We ran DFT-PBEsol on a Sb substitutional on Sn (site 1 of 2) in ε-AuSn₂ (1 in every 16 substituted) and found that its ΔE_sub is 0.17 eV.

We ran optB88-vdW on a C substitutional on N (site 1 of 2) in BN (P6̄m2, #187) (1 in every 24 substituted) (remark: doubtful: it includes the strain energy of another functional's geometry) and found that its ΔE_sub is 4.27 eV.

We ran DFT-PBE on a N substitutional on C in Nb₄C₂PS (P6̄m2, #187) (+2.4% (0001) epitaxial strain, dopant fraction 1/8) (remark: doubtful) and found that its ΔE_sub is -0.19 eV.

When a Cl substitutional on S (next to 3 Zr) in ZrMoS₄ (P6̄m2, #187) (1 in every 16 substituted) is calculated with PET-OMat-S (machine-learned potential) (remark: doubtful: it includes the strain energy of another functional's geometry), the ΔE_sub is -1.13 eV.

When As substituting for P in wurtzite BP (P63mc) (1 in 18) is calculated with SevenNet-l3i5 (machine-learned potential), the ΔE_sub is 0.97 eV.

When a Zr substitutional on Sn in SnPtSe₄ (P2/m, #10) (1 in every 4 substituted) is calculated with optB88-vdW, the ΔE_sub is -2.53 eV.

When a Pb substitutional on Ga in 3C-GaP (1 in every 16 substituted) is calculated with DFT-PBE, the ΔE_sub is 2.33 eV.

When a Pd substitutional on Ni (next to 3 As and 3 Se) in Ni₄As₃Se₅ (R3, #146) (1 in every 8 substituted) is calculated with PET-OMat-S (machine-learned potential), the ΔE_sub is -0.12 eV.

We ran DFT-r2SCAN on a Hf substitutional on Ta in TaNb₂WRu₂ (P4mm, #99) (1 in every 4 substituted) and found that its ΔE_sub is -0.46 eV.

When a Cu substitutional on Co in CoSe (P3̄m1, #164) (1 in every 18 substituted) is calculated with MACE-MPA-0 (machine-learned potential), the ΔE_sub is 0.07 eV.

When a F substitutional on N in rock salt TiN (Fm3̄m, #225) (1 in every 16 substituted) is calculated with DFT-PBE (remark: doubtful: it includes the strain energy of another functional's geometry), the ΔE_sub is -0.36 eV.

When a Sc substitutional on Zr in HfZr₂Se₆ (P3̄m1, #164) (1 in every 8 substituted) is calculated with PBE+D3(BJ), the ΔE_sub is -0.02 eV.

We ran PBE+D3(BJ) on an As substitutional on Te (site 2 of 2) in InGa₃Te₂S₂ (P3m1, #156) (1 in every 8 substituted) (remark: doubtful) and found that its ΔE_sub is 0.90 eV.

When a Zr substitutional on Hf in HfSiO₄ (I4₁/amd, #141) (1 in every 6 substituted) is calculated with PET-MAD-S 1.6 (machine-learned potential), the ΔE_sub is 0.16 eV.

When a Te substitutional on S in lautite (CuAsS) (1 in every 8 substituted) is calculated with DFT-PBE, the ΔE_sub is 0.64 eV.

When a Ga substitutional on Ge (next to 2 Ge and 2 Si) in SiGe (Pmma, #51) (1 in every 16 substituted) is calculated with PET-MAD-S 1.6 (machine-learned potential), the ΔE_sub is -0.02 eV.

When a Bi substitutional on Ti (6-fold site) in Ti₂NbCAs₂ (P3m1, #156) (1 in every 8 substituted) is calculated with DFT-PBE (remark: doubtful: it includes the strain energy of another functional's geometry), the ΔE_sub is 3.52 eV.

We ran DFT-r2SCAN on an As substitutional on S (site 1 of 4) in Pb₅Sn₂S₄Se₃ (C2, #5) (1 in every 8 substituted) (remark: doubtful: it includes the strain energy of another functional's geometry) and found that its ΔE_sub is 1.17 eV.

When a Bi substitutional on Te in NbWS₃Te (P3m1, #156) (1 in every 4, with +0.8% equibiaxial strain parallel to (0001) in the ordered crystal's frame) is calculated with rev-vdW-DF2, the ΔE_sub is 1.30 eV.

We ran DFT (LDA) on an In substitutional on Si in C54 TiSi₂ (Fddd, #70) (+2.4% (001) epitaxial strain, dopant fraction 1/24) (remark: doubtful: it includes the strain energy of another functional's geometry) and found that its ΔE_sub is 1.23 eV.

We ran MACE-MPA-0 (machine-learned potential) on a Ga substitutional on Sn in chalcopyrite MgSnAs₂ (1 in every 8 substituted) and found that its ΔE_sub is -0.41 eV.

When a Sb substitutional on Ge (site 1 of 2) in Ge₂STe (Cm, #8) (1 in every 18 substituted) is calculated with DFT-PBE (remark: doubtful: it includes the strain energy of another functional's geometry), the ΔE_sub is 0.65 eV.

When a Ti substitutional on Zr in Zr₂TaC₂N (I4/mmm, #139) (1 in every 10 substituted) is calculated with TPSS (remark: doubtful: it includes the strain energy of another functional's geometry), the ΔE_sub is 0.21 eV.

We ran optB88-vdW on a vanadium substitutional on Nb (next to 4 S and 2 Se) in NbWSSe₃ (Pmm2, #25) (1 in every 4 substituted) (remark: doubtful: it includes the strain energy of another functional's geometry) and found that its ΔE_sub is 0.69 eV.

We ran DFT (LDA) on a Se substitutional on P (site 2 of 3) in Al₄P₃As (R3m, #160) (1 in every 12 substituted) (remark: doubtful: it includes the strain energy of another functional's geometry) and found that its ΔE_sub is 0.42 eV.

We ran DFT-r2SCAN on a Pb substitutional on Al (6-fold site) in Al₃S₄ (I4₁/amd, #141) (1 in every 12 substituted) (remark: doubtful: it includes the strain energy of another functional's geometry) and found that its ΔE_sub is 1.53 eV.

When Pt substituting for Cu (next to 3 Ag and 8 Al) in CoAgCu2Al6 (P3m1) (1 in 6) is calculated with MACE-MPA-0 (machine-learned potential), the ΔE_sub is -2.18 eV.

We ran SevenNet-l3i5 (machine-learned potential) on Bi substituting for Se in a sheet of PtSSe (1 in 12) and found that its ΔE_sub is 0.17 eV.

When a Ge substitutional on Ti in rutile TiO₂ (1 in every 8 substituted) is calculated with DFT-PBEsol, the ΔE_sub is 4.29 eV.

We ran DFT-PBE on a Hf substitutional on La in rock salt LaTe (1 in every 16 substituted) and found that its ΔE_sub is 3.27 eV.

We ran DFT (LDA) on a Pb substitutional on In in CuAu-type CuInSe₂ (1 in every 8 substituted) (remark: doubtful: it includes the strain energy of another functional's geometry) and found that its ΔE_sub is 1.11 eV.

When a Cd substitutional on Al in ScAl (R3̄m, #166) (+4.5% (111) epitaxial strain, dopant fraction 1/16) is calculated with DFT-r2SCAN, the ΔE_sub is 0.14 eV.